Relaxed structures from a DFT study of the reaction SiH2Cl2(g) + H* → SiH2Cl* + HCl(g) (exchange with a surface group; the molecule's Cl atom bonds to the surface group's H atom, and the rest of the molecule stays on the surface) at a surface N adatom on H-covered GaN(0001)-2×2 with N adatoms

They can include metastable forms and reference structures, such as a clean host or a free molecule. Learned potentials proposed many of the starting structures, and made any amorphous part.

A slab (B3Cl2F9Ga48H17N51Si), relaxed in r2SCAN+rVV10 with the first 45 atoms held:
131
Lattice="11.0051 0 0 -5.5026 9.5307 0 0 0 27.5" pbc="T T F"
F 3.091 1.156 6
F 8.459 2.099 6
F -0.544 3.099 6
F -2.412 4.332 6
F 2.956 5.276 6
F 4.958 6.276 6
F 3.091 7.509 6
F -2.546 8.453 6
F -0.544 9.453 6
B 3.668 0 6.457
B -1.834 3.177 6.457
B 3.668 6.354 6.457
H 9.171 0 6.987
H 0.917 1.588 6.987
H 6.42 1.588 6.987
H 3.668 3.177 6.987
H 0.917 4.765 6.987
H 6.42 4.765 6.987
H -1.834 6.354 6.987
H -4.585 7.942 6.987
H 0.917 7.942 6.987
N 3.668 0 7.997
N 9.171 0 7.997
N 0.917 1.588 7.997
N 6.42 1.588 7.997
N -1.834 3.177 7.997
N 3.668 3.177 7.997
N 0.917 4.765 7.997
N 6.42 4.765 7.997
N -1.834 6.354 7.997
N 3.668 6.354 7.997
N -4.585 7.942 7.997
N 0.917 7.942 7.997
Ga 1.834 0 8.635
Ga 7.337 0 8.635
Ga -0.917 1.588 8.635
Ga 4.586 1.588 8.635
Ga 1.834 3.177 8.635
Ga 7.337 3.177 8.635
Ga -0.917 4.765 8.635
Ga 4.585 4.765 8.635
Ga -3.668 6.354 8.635
Ga 1.834 6.354 8.635
Ga -0.917 7.942 8.635
Ga 4.585 7.942 8.635
N 7.341 0.007 10.57
N 4.588 1.595 10.572
N 10.082 1.581 10.579
N 1.839 3.184 10.573
N 7.334 3.168 10.581
N -0.913 4.772 10.572
N 4.579 4.76 10.58
N 1.833 6.345 10.58
N -3.664 6.361 10.572
N -0.923 7.935 10.58
N 4.588 7.947 10.573
N -3.671 9.522 10.58
Ga 3.674 0.011 11.223
Ga 0.917 1.587 11.198
Ga 6.406 1.587 11.239
Ga -1.826 3.187 11.223
Ga 3.676 3.166 11.242
Ga 0.903 4.766 11.242
Ga 6.419 4.765 11.198
Ga -1.827 6.342 11.241
Ga 3.675 6.364 11.226
Ga 0.917 7.941 11.197
Ga 6.406 7.942 11.243
Ga 3.676 9.519 11.241
N 0.92 1.591 13.109
N 6.421 4.767 13.11
N 0.919 7.943 13.108
N 3.682 0.023 13.182
N 6.395 1.584 13.188
N -1.818 3.199 13.18
N 3.681 3.156 13.195
N 0.893 4.764 13.194
N -1.825 6.332 13.193
N 3.682 6.377 13.184
N 6.395 7.94 13.194
N 3.679 9.511 13.191
Ga 1.828 0.017 13.775
Ga -0.897 1.59 13.777
Ga 1.825 3.16 13.785
Ga 7.332 3.19 13.766
Ga 4.606 4.768 13.779
Ga 7.326 6.336 13.785
Ga 1.827 6.372 13.776
Ga -0.899 7.945 13.774
Ga 1.825 9.513 13.784
Ga 4.586 1.586 13.929
Ga -0.918 4.764 13.933
Ga 4.584 7.944 13.935
N 1.815 0.039 15.677
N -0.87 1.589 15.678
N 1.815 3.14 15.688
N 7.322 3.204 15.662
N 4.632 4.768 15.685
N 7.313 6.311 15.69
N 1.813 6.392 15.679
N -0.878 7.943 15.673
N 1.811 9.49 15.686
N 4.587 1.59 16.123
N -0.917 4.767 16.118
N 4.585 7.949 16.096
Ga 0.917 1.586 16.421
Ga 6.586 1.589 16.45
Ga 9.089 3.032 16.448
Ga 6.429 4.745 16.408
Ga 1.084 4.768 16.449
Ga 3.586 6.218 16.443
Ga -4.419 7.946 16.443
Ga 0.91 7.941 16.419
Ga 9.088 0.147 16.452
Ga 3.59 3.322 16.451
Ga -1.915 6.5 16.452
Ga -1.916 9.387 16.453
N 8.256 1.599 17.659
N 2.757 4.775 17.671
N -2.747 7.949 17.664
H 0.913 1.576 17.997
H 6.458 4.67 17.984
H 0.878 7.932 17.991
H 5.495 6.775 18.537
H 8.263 1.597 18.675
H 2.728 4.762 18.687
H -2.749 7.954 18.68
Si 5.005 6.92 19.915
Cl 3.531 8.334 19.88
H 4.456 5.672 20.473
Cl 6.56 7.538 21.083

A slab (B3Cl2F9Ga48H17N51Si), relaxed in r2SCAN+rVV10 with the first 45 atoms held:
131
Lattice="11.0051 0 0 -5.5026 9.5307 0 0 0 27.5" pbc="T T F"
F 3.091 1.156 6
F 8.459 2.099 6
F -0.544 3.099 6
F -2.412 4.332 6
F 2.956 5.276 6
F 4.958 6.276 6
F 3.091 7.509 6
F -2.546 8.453 6
F -0.544 9.453 6
B 3.668 0 6.457
B -1.834 3.177 6.457
B 3.668 6.354 6.457
H 9.171 0 6.987
H 0.917 1.588 6.987
H 6.42 1.588 6.987
H 3.668 3.177 6.987
H 0.917 4.765 6.987
H 6.42 4.765 6.987
H -1.834 6.354 6.987
H -4.585 7.942 6.987
H 0.917 7.942 6.987
N 3.668 0 7.997
N 9.171 0 7.997
N 0.917 1.588 7.997
N 6.42 1.588 7.997
N -1.834 3.177 7.997
N 3.668 3.177 7.997
N 0.917 4.765 7.997
N 6.42 4.765 7.997
N -1.834 6.354 7.997
N 3.668 6.354 7.997
N -4.585 7.942 7.997
N 0.917 7.942 7.997
Ga 1.834 0 8.635
Ga 7.337 0 8.635
Ga -0.917 1.588 8.635
Ga 4.586 1.588 8.635
Ga 1.834 3.177 8.635
Ga 7.337 3.177 8.635
Ga -0.917 4.765 8.635
Ga 4.585 4.765 8.635
Ga -3.668 6.354 8.635
Ga 1.834 6.354 8.635
Ga -0.917 7.942 8.635
Ga 4.585 7.942 8.635
N 7.341 0.008 10.572
N 4.588 1.594 10.572
N 10.082 1.582 10.579
N 1.839 3.185 10.572
N 7.334 3.168 10.579
N -0.914 4.771 10.572
N 4.579 4.76 10.58
N 1.832 6.345 10.58
N -3.664 6.362 10.572
N -0.923 7.936 10.58
N 4.588 7.947 10.572
N -3.67 9.522 10.58
Ga 3.675 0.011 11.225
Ga 0.917 1.587 11.197
Ga 6.405 1.59 11.24
Ga -1.828 3.187 11.223
Ga 3.676 3.166 11.242
Ga 0.903 4.767 11.242
Ga 6.419 4.764 11.197
Ga -1.826 6.343 11.241
Ga 3.674 6.364 11.226
Ga 0.917 7.94 11.198
Ga 6.406 7.943 11.241
Ga 3.677 9.519 11.24
N 0.919 1.59 13.108
N 6.42 4.768 13.108
N 0.919 7.944 13.111
N 3.682 0.022 13.184
N 6.394 1.589 13.19
N -1.822 3.198 13.18
N 3.681 3.155 13.193
N 0.892 4.766 13.194
N -1.822 6.332 13.192
N 3.68 6.377 13.187
N 6.395 7.942 13.192
N 3.682 9.509 13.19
Ga 1.827 0.018 13.777
Ga -0.897 1.591 13.775
Ga 1.824 3.16 13.781
Ga 7.329 3.195 13.775
Ga 4.605 4.768 13.777
Ga 7.327 6.338 13.78
Ga 1.826 6.371 13.782
Ga -0.898 7.944 13.776
Ga 1.827 9.517 13.777
Ga 4.585 1.587 13.933
Ga -0.92 4.762 13.934
Ga 4.585 7.942 13.933
N 1.814 0.039 15.678
N -0.871 1.589 15.676
N 1.813 3.139 15.681
N 7.315 3.216 15.676
N 4.63 4.767 15.68
N 7.314 6.317 15.68
N 1.813 6.393 15.689
N -0.871 7.944 15.68
N 1.818 9.5 15.676
N 4.587 1.589 16.117
N -0.92 4.763 16.094
N 4.586 7.944 16.121
Ga 0.917 1.587 16.42
Ga 6.589 1.592 16.449
Ga 9.089 3.033 16.444
Ga 3.587 3.32 16.445
Ga 1.079 4.762 16.445
Ga 6.422 4.766 16.419
Ga -1.918 6.499 16.445
Ga 0.921 7.955 16.407
Ga 9.092 0.148 16.45
Ga 3.589 6.211 16.452
Ga -4.417 7.944 16.452
Ga -1.917 9.388 16.452
N 8.257 1.593 17.661
N 2.755 4.762 17.668
N -2.75 7.942 17.661
H 0.917 1.585 17.993
H 6.427 4.766 17.995
H 0.931 8.003 17.988
H -0.279 5.826 18.524
H 8.262 1.6 18.677
H 2.791 4.732 18.684
H -2.742 7.936 18.678
Si 0.194 5.947 19.914
H 1.574 6.436 20.05
Cl 0.078 4.073 20.725
Cl -1.064 7.22 20.901

A slab (B3Cl2F9Ga48H17N51Si), relaxed in r2SCAN+rVV10 with the first 45 atoms held:
131
Lattice="11.0051 0 0 -5.5026 9.5307 0 0 0 27.5" pbc="T T F"
F 3.091 1.156 6
F 8.459 2.099 6
F -0.544 3.099 6
F -2.412 4.332 6
F 2.956 5.276 6
F 4.958 6.276 6
F 3.091 7.509 6
F -2.546 8.453 6
F -0.544 9.453 6
B 3.668 0 6.457
B -1.834 3.177 6.457
B 3.668 6.354 6.457
H 9.171 0 6.987
H 0.917 1.588 6.987
H 6.42 1.588 6.987
H 3.668 3.177 6.987
H 0.917 4.765 6.987
H 6.42 4.765 6.987
H -1.834 6.354 6.987
H -4.585 7.942 6.987
H 0.917 7.942 6.987
N 3.668 0 7.997
N 9.171 0 7.997
N 0.917 1.588 7.997
N 6.42 1.588 7.997
N -1.834 3.177 7.997
N 3.668 3.177 7.997
N 0.917 4.765 7.997
N 6.42 4.765 7.997
N -1.834 6.354 7.997
N 3.668 6.354 7.997
N -4.585 7.942 7.997
N 0.917 7.942 7.997
Ga 1.834 0 8.635
Ga 7.337 0 8.635
Ga -0.917 1.588 8.635
Ga 4.586 1.588 8.635
Ga 1.834 3.177 8.635
Ga 7.337 3.177 8.635
Ga -0.917 4.765 8.635
Ga 4.585 4.765 8.635
Ga -3.668 6.354 8.635
Ga 1.834 6.354 8.635
Ga -0.917 7.942 8.635
Ga 4.585 7.942 8.635
N 7.341 0.007 10.572
N 4.589 1.595 10.572
N 10.081 1.583 10.58
N 1.839 3.185 10.572
N 7.335 3.168 10.58
N -0.913 4.77 10.572
N 4.579 4.76 10.58
N 1.832 6.345 10.581
N -3.664 6.361 10.571
N -0.923 7.936 10.58
N 4.588 7.948 10.572
N -3.671 9.522 10.579
Ga 3.674 0.012 11.223
Ga 0.916 1.587 11.197
Ga 6.406 1.589 11.241
Ga -1.828 3.188 11.224
Ga 3.676 3.166 11.242
Ga 0.904 4.767 11.242
Ga 6.419 4.764 11.197
Ga -1.827 6.342 11.24
Ga 3.674 6.365 11.226
Ga 0.917 7.94 11.198
Ga 6.406 7.943 11.24
Ga 3.676 9.519 11.241
N 0.918 1.591 13.108
N 6.42 4.766 13.108
N 0.918 7.943 13.111
N 3.681 0.024 13.181
N 6.395 1.587 13.193
N -1.821 3.2 13.183
N 3.68 3.155 13.193
N 0.893 4.766 13.195
N -1.823 6.33 13.19
N 3.681 6.377 13.185
N 6.396 7.942 13.19
N 3.68 9.509 13.192
Ga 1.826 0.018 13.775
Ga -0.898 1.591 13.776
Ga 1.824 3.16 13.782
Ga 7.329 3.195 13.777
Ga 4.605 4.768 13.775
Ga 7.327 6.337 13.781
Ga 1.827 6.371 13.781
Ga -0.902 7.944 13.77
Ga 1.825 9.514 13.781
Ga 4.585 1.587 13.934
Ga -0.918 4.764 13.933
Ga 4.588 7.942 13.934
N 1.813 0.04 15.676
N -0.874 1.591 15.676
N 1.812 3.139 15.682
N 7.316 3.216 15.678
N 4.629 4.767 15.677
N 7.315 6.315 15.68
N 1.813 6.393 15.689
N -0.883 7.943 15.67
N 1.812 9.492 15.683
N 4.587 1.589 16.116
N -0.916 4.767 16.12
N 4.59 7.944 16.101
Ga 9.09 0.146 16.447
Ga 0.916 1.587 16.418
Ga 3.587 3.321 16.444
Ga 6.42 4.765 16.42
Ga 3.592 6.213 16.447
Ga -4.417 7.943 16.446
Ga 0.904 7.945 16.401
Ga -1.919 9.389 16.448
Ga 6.589 1.591 16.453
Ga 9.088 3.034 16.452
Ga 1.083 4.763 16.453
Ga -1.919 6.498 16.45
N 8.257 1.59 17.661
N 2.756 4.761 17.668
N -2.75 7.944 17.661
H 0.912 1.582 17.993
H 6.414 4.764 17.994
H 0.848 7.961 17.981
H 3.308 7.914 18.599
H 8.252 1.582 18.678
H 2.766 4.715 18.683
H -2.756 7.945 18.677
H 1.707 6.564 19.928
Si 2.765 7.582 19.929
Cl 2.053 9.294 20.789
Cl 4.339 6.864 21.022

A slab (B3ClF9Ga48H16N51Si), relaxed in r2SCAN+rVV10 with the first 45 atoms held:
129
Lattice="11.0051 0 0 -5.5026 9.5307 0 0 0 27.5" pbc="T T F"
F 3.091 1.156 6
F 8.459 2.099 6
F -0.544 3.099 6
F -2.412 4.332 6
F 2.956 5.276 6
F 4.958 6.276 6
F 3.091 7.509 6
F -2.546 8.453 6
F -0.544 9.453 6
B 3.668 0 6.457
B -1.834 3.177 6.457
B 3.668 6.354 6.457
H 9.171 0 6.987
H 0.917 1.588 6.987
H 6.42 1.588 6.987
H 3.668 3.177 6.987
H 0.917 4.765 6.987
H 6.42 4.765 6.987
H -1.834 6.354 6.987
H -4.585 7.942 6.987
H 0.917 7.942 6.987
N 3.668 0 7.997
N 9.171 0 7.997
N 0.917 1.588 7.997
N 6.42 1.588 7.997
N -1.834 3.177 7.997
N 3.668 3.177 7.997
N 0.917 4.765 7.997
N 6.42 4.765 7.997
N -1.834 6.354 7.997
N 3.668 6.354 7.997
N -4.585 7.942 7.997
N 0.917 7.942 7.997
Ga 1.834 0 8.635
Ga 7.337 0 8.635
Ga -0.917 1.588 8.635
Ga 4.586 1.588 8.635
Ga 1.834 3.177 8.635
Ga 7.337 3.177 8.635
Ga -0.917 4.765 8.635
Ga 4.585 4.765 8.635
Ga -3.668 6.354 8.635
Ga 1.834 6.354 8.635
Ga -0.917 7.942 8.635
Ga 4.585 7.942 8.635
N 7.333 0.003 10.572
N 4.588 1.598 10.572
N 10.077 1.587 10.571
N 1.841 3.19 10.575
N 7.329 3.171 10.583
N -0.91 4.773 10.572
N 4.576 4.764 10.583
N 1.838 6.345 10.583
N -3.664 6.352 10.572
N -0.918 7.933 10.583
N 4.586 7.944 10.576
N -3.665 9.52 10.571
Ga 3.681 0.011 11.218
Ga 0.915 1.585 11.176
Ga 6.405 1.588 11.243
Ga -1.832 3.194 11.218
Ga 3.682 3.171 11.247
Ga 0.905 4.774 11.247
Ga 6.408 4.763 11.212
Ga -1.827 6.341 11.243
Ga 3.672 6.361 11.246
Ga 0.921 7.931 11.212
Ga 6.413 7.94 11.225
Ga 3.67 9.524 11.225
N 0.912 1.58 13.078
N 6.396 4.764 13.133
N 0.928 7.921 13.133
N 3.696 0.022 13.172
N 6.394 1.581 13.194
N -1.829 3.212 13.172
N 3.688 3.161 13.203
N 0.893 4.775 13.203
N -1.828 6.328 13.194
N 3.683 6.379 13.223
N 6.415 7.94 13.164
N 3.669 9.525 13.164
Ga 1.838 0.019 13.746
Ga -0.903 1.602 13.746
Ga 1.817 3.148 13.747
Ga 7.324 3.19 13.776
Ga 4.59 4.763 13.841
Ga 7.323 6.332 13.782
Ga 1.83 6.357 13.841
Ga -0.899 7.938 13.776
Ga 1.822 9.507 13.782
Ga 4.585 1.586 13.94
Ga -0.919 4.764 13.94
Ga 4.61 7.985 13.882
N 1.841 0.037 15.639
N -0.888 1.613 15.639
N 1.787 3.096 15.615
N 7.297 3.209 15.675
N 7.3 6.299 15.686
N -0.869 7.924 15.675
N 1.805 9.471 15.686
N 4.575 4.774 15.799
N 1.847 6.349 15.799
N 4.642 8.04 15.953
N 4.583 1.584 16.114
N -0.919 4.761 16.113
Ga 3.69 6.392 16.327
Ga 9.091 0.176 16.406
Ga 0.902 1.562 16.383
Ga 9.08 3.041 16.438
Ga -4.393 7.961 16.406
Ga -1.906 9.384 16.438
Ga 6.581 1.58 16.451
Ga 3.506 3.267 16.494
Ga 1.076 4.669 16.494
Ga 6.419 4.748 16.456
Ga -1.922 6.49 16.45
Ga 0.902 7.933 16.456
N 8.263 1.59 17.646
N -2.754 7.952 17.646
H 0.85 1.471 17.948
N 2.418 4.188 17.879
H 6.492 4.711 18.024
H 0.834 7.978 18.024
H 8.28 1.576 18.662
H -2.776 7.958 18.662
Cl 3.917 6.786 18.767
Si 2.837 4.913 19.297
H 3.87 4.254 20.128
H 1.751 5.476 20.13
